Computed values

At the ωB97M-V//ωB97X-D3(BJ) level, gaseous ZrH2(SH) (name: dihydrido(sulfanyl)zirconium) (remark: not checked against measurements) shows an electron affinity (adiabatic, anion rearranged) of 3.13 eV. At the rev-vdW-DF2 level, RhCl(CO)/Rh(211) (remark: this method missed its lab check) shows a ΔE_form, energy zero set by solid Rh and CH4, H2O, HCl and H2 gases of -0.44 eV. At the r²SCAN+rVV10//rev-vdW-DF2 level, the step in which adsorbed CCHCCH2O and adsorbed O react to give adsorbed CCHCCHO and adsorbed OH on Ru(10-11) (remark: not checked against measurements) shows a reaction energy at infinite separation of the adsorbed species of 0.19 eV. At the RPBE//rev-vdW-DF2 level, the (102) surface of Rh2Si (Pnma, No. 62) (outer planes as cut: Si/Rh/Rh/Rh at depths of 0.0/0.2/0.7/1.1 Å, axes: 5.5 × 3.9 × 7.4 Å) (remark: not checked against measurements) shows a surface energy σ (at mid-range chemical potentials) of 2.2 J/m². At the RPBE//r²SCAN+rVV10 level, the etch step F2(g) → F (on a further Si and a further Si) + F (on the site's neighbour Si), with the surface's Si-Si parted (the first reaction of F2 near the C-Si back bond of (*Si)2(*SiF)CF; C in place of the reacting Si atom) on fluorine-passivated Si(100)-2×1 surface with one fluorine atom on each dimer atom (periodic slab with a lateral area of 1.18 nm²) (remark: r2SCAN+rVV10 missed its lab check on barriers; another bond may react more easily) shows an energy barrier from the adsorbed reactants to the transition state of 0.11 eV, an E(TS) − E(separated reactants) of 0.37 eV, an activation energy of the reverse reaction of 5.45 eV and a largest energy rise from any state to a later one on the reaction profile (overall barrier) of 0.37 eV. At the r²SCAN+rVV10 level, the reaction Si-O + HCl → Si-Cl + H-O of one molecule with one Si-O bond in amorphous SiO2 with one OH group to six Si (modelled as Si36O75H6) (at one 1.64 Å bond picked for a low transition state, with the attacked Si bonded to 4 O, and the leaving O to 2 Si at an angle of 125° to the bond) (remark: barely checked against measurements; the glass is a bond-switching model; probably about 0.2 eV too low, to judge by coupled cluster on molecules; the highest of 2 saddles; a higher saddle may lie on the way) shows a barrier height ΔE‡ relative to the infinitely separated molecule and glass of 0.63 eV and an E_a (from the molecule's lowest state next to the bond) of 1.06 eV. According to r²SCAN, ScRhSi (Pnma, No. 62) (lattice parameters b < a < c) has a lattice constant a of 6.516 Å, a lattice constant b of 4.061 Å and a c-axis lattice parameter of 7.213 Å. At the r²SCAN on r²SCAN+rVV10 geometries level, the reaction Si-N + NH3 → Si-NH2 + H-N of one molecule with one Si-N bond in amorphous Hf2Si2O5N2 (at one 1.7 Å bond picked as typical, with the attacked Si bonded to 2 O and 2 N, and the leaving N to 3 Si at angles of 122° and 123° to the bond) (remark: not checked against measurements; a learned potential made the glass; other bonds change too; the search is unsure in glasses with a metal) shows a pre-reactive complex energy relative to the separated reactants (free molecule and empty glass) of -1.32 eV. According to r²SCAN+rVV10, the band of the rock of NH2 bonded to Si (one mode per cell) at the reacting site before the step N-HfCl3* + NH3 → N-HfCl2(NH2)* + HCl (earlier: HfCl4 binds at N-H and loses Cl as HCl) on β-Si3N4(0001) surface terminated with 6.0 NH2 and 6.0 NH per nm² (lateral cell size 1.5 nm²) (remark: not checked against measurements; less sure, as it couples to atoms that were held) has an IR intensity per cell with the field normal to the surface of 13 km/mol. At the ωB97X-D3(BJ) level, gaseous Zr(OH)2⁺ (doublet, cation of: dihydroxozirconium) shows a net Hirshfeld charge on the Zr atom of 1.17 e, a Hirshfeld charge per hydroxo ligand of -0.09 e, an integrated spin density on the Zr atom (Hirshfeld partitioning) of 0.98 and a Hirshfeld spin per OH ligand of 0.01. At the B3LYP-D4/C-PCM with no outer waters level, [TaOCl(OH)4]²⁻(aq) (distorted octahedral structure, 2S + 1 = 1) shows an O-H bond distance (most positive H) of 0.968 Å, a zero-point energy of 140.1 kJ mol⁻¹ and a tantalum coordination number (CN) of 6. At the GGA-PBEsol level, an interstitial Mg atom (Mg(i)) in diamond-cubic germanium (in the lowest-energy configuration along its migration path) (remark: the same calculation in r2SCAN missed its lab check) shows an isotropic elastic dipole in charge state +2 with the Fermi level at the VBM (positive for lattice expansion) of 8.5 eV. According to r²SCAN+rVV10//rev-vdW-DF2, the elementary step CH3NCH(ad) → CH3N(ad) + CH(ad) on TiSi(210) terminated by Si atoms (axis order b < c < a) (remark: not checked against measurements) has a reaction energy at infinite separation of the adsorbed species of -0.94 eV. According to ωB97M-V//PBE0-D3(BJ), the gas-phase reaction Ca(acac)2 + H2O → Ca(OH)(acac) + Hacac (acac: acetylacetonato) (remark: not checked against measurements) has an enthalpy of reaction at 298 K of 126.5 kJ mol⁻¹, a Gibbs free energy of reaction at 298 K and 1 bar of 111 kJ mol⁻¹, a Gibbs free energy of reaction at 500 K and 1 bar of 100 kJ mol⁻¹ and a Gibbs free energy of reaction at 700 K and 1 bar of 88 kJ mol⁻¹. At the rev-vdW-DF2//r²SCAN+rVV10 level, the ligand transfer F* + Hhfac → hfac* + HF, which hands hfac to the added Hf atom (originally bonded to 6 F) on (100) surface of HfF4 with one extra HfF4 unit (lateral cell area of 1.52 nm²) (remark: not checked against measurements) shows a pre-reaction adsorption energy, negative for a bound state of -1.00 eV, an energy of the adsorbed products relative to the separated reactants, before desorption of -0.37 eV and a reaction energy ΔE = E(separated products) − E(separated reactants), lowest-energy surface structure found of -0.56 eV. At the scalar-relativistic r²SCAN level, a free pair of neutral nitrogen and aluminum atoms (lowest of the calculated electronic states) shows a highest occupied orbital eigenvalue ε_H at 0.07 Å of -2.31 eV, a highest occupied orbital eigenvalue ε_H at 0.1 Å of -2.29 eV, a highest occupied orbital eigenvalue ε_H at 0.125 Å of -2.01 eV, a highest occupied orbital eigenvalue ε_H at 0.15 Å of -2.73 eV, a highest occupied orbital eigenvalue ε_H at 0.2 Å of -10.08 eV and a highest occupied orbital eigenvalue ε_H at 0.25 Å of -9.12 eV. According to LDA + Landauer transport, Co at the Σ11 (113)[1-10] symmetric tilt grain boundary in fcc Ir (solute in place of Ir, solute density per area 1.17 nm⁻²) (remark: the same calculation in r2SCAN missed its lab check on pure metals' clean boundaries; what a magnetic solute adds depends strongly on the functional; may not be converged) has a spin-up RA product of 0.623 fΩ m² and a specific resistance of the spin-down channel of 0.571 fΩ m². At the ωB97M-V//ωB97X-D3(BJ) level, the gas-phase ligand exchange TiCl4 + Al(N(CH3)2)3 → Ti(N(CH3)2)Cl3 + Al(N(CH3)2)2Cl (remark: not checked against measurements) shows a ΔH_rxn at 298 K of -56.7 kJ mol⁻¹, a free enthalpy of reaction Δ_rG at 100 °C and 1 bar of -70.2 kJ mol⁻¹, a free enthalpy of reaction Δ_rG at 200 °C and 1 bar of -73.6 kJ mol⁻¹, a free enthalpy of reaction Δ_rG at 300 °C and 1 bar of -77.0 kJ mol⁻¹ and a free enthalpy of reaction Δ_rG at 400 °C and 1 bar of -80.3 kJ mol⁻¹. According to r²SCAN+rVV10, the 180° domain wall on (10-10) in wurtzite AgI (the zigzag inversion boundary IDB*, at -3% biaxial strain across the polar axis) (remark: this method missed its lab check) has a dilation across the domain wall of -40 pm. According to rev-vdW-DF2, the reaction MoCl4* → MoCl3* + Cl* on Si-terminated hexagonal MoSi2(10-11) (remark: this method missed its lab check; the surface itself rearranges; the barrier may be too low, as DFT didn't follow the whole path) has an activation energy from the adsorbed reactant of 0.07 eV and a transition-state energy relative to the gas-phase reactant of -2.46 eV. At the rev-vdW-DF2 level, the reaction Mo(acac)3* + H* → Mo(acac)2* + Hacac* on Mo(110) (Hacac: acetylacetone (enol), acac: acetylacetonate) (remark: this method puts whole depositions too far uphill) shows a reaction energy at infinite separation of the adsorbed species of 0.12 eV. According to r²SCAN+rVV10, zinc-blende-type AlN alloyed with B and Y at cation fractions of 16.7% and 16.7%, respectively (0 GPa, Al32B8Y8N48 quasirandom supercell, single configuration) has an effective coordination number of nitrogen of 2.7 and a mean bond distance of N to its bonded neighbours of 1.758 Å. According to r²SCAN+rVV10, Ru on Mo's site in 2H-MoS2 (P63/mmc) (remark: the spin is unsure) has an unpaired-electron count n_unp at a net charge of +2 of 0.0, an unpaired-electron count n_unp at a net charge of +1 of 1, an unpaired-electron count n_unp at a net charge of 0 of 0.0 and a local magnetic moment on the Ru atom in charge state +1, within its PAW sphere of 0.30 μ_B. According to optB88-vdW//rev-vdW-DF2, the reaction CNH2* → CNH* + H* on Si-terminated NbSi2(10-12) (remark: the same calculation in rev-vdW-DF2 missed its lab check; the surface itself rearranges) has an activation energy from the adsorbed reactant of 1.02 eV.